First-principles data

B2Fe5Si (#140) by LDA -> DOS near EF (about ±0.4 eV) 0.928 states/eV per atom, spin polarization ratio near the Fermi energy -40.88 %, maximum spin magnetic moment on a single atom 1.923 μB